Simulation summary

Formula  Functional  Work of separation [J/m²]  Shortest distance across [Å]  Contact potential [eV]
monoclinic Ta6S(001)/cubic gold(111) junction  r2SCAN+rVV10  4.17  2.69  -1.57